Calculated properties

HSE06 run on silver(III) fluoride [C222₁, orthorhombic] finished: calculated band gap = 1.50 eV
HSE06 run on InTlSi₂Se₆ [I4/mcm, tetragonal] finished: calculated band gap = 2.42 eV
PBE run on CoTeS₈ [P1, triclinic] finished: calculated band gap = 1.12 eV
r²SCAN run on NaCsS [P4/nmm, tetragonal] finished: calculated band gap = 3.09 eV